Computed values

r2SCAN run on PdCaTeO6(10-10) surface (P-31c), terminated by Pd (out of PdTe), with a half layer of O, a half layer of O, Te (out of PdTe) and Ca2O4 beneath finished: work function Φ = 6.3 eV
r2SCAN+rVV10 with HSE06 band edges run on P2N6H10S (P21/c), V(H) center, Wyckoff position 4e at (0.47, 0.23, 0.7) (remark: further charges may be stable) finished: ZPL position for electron capture by a center of charge 0 = 4.27 eV, reorganisation energy λ for electron capture by a centre of charge 0 = 1.31 eV, mean phonon energy ħω for electron capture at q = 0 = 101 meV, lower limit of the Huang-Rhys parameter for electron capture at q = 0 = 12.9, classical barrier for nonradiative electron capture in the 0 charge state = 1.68 eV, photoluminescence peak energy for radiative recombination of a conduction-band electron with the defect in charge state 0 = 2.96 eV
HSE06 run on BaPt2S3 (P41212), (100) surface, ending in Pt over S, from the bulk band edges finished: conduction band minimum below the vacuum level = 2.9 eV
r2SCAN run on Cu3AsSe3S(001) surface (Cm), terminated by 2 Se, with 2 Cu beneath finished: work function Φ = 5.5 eV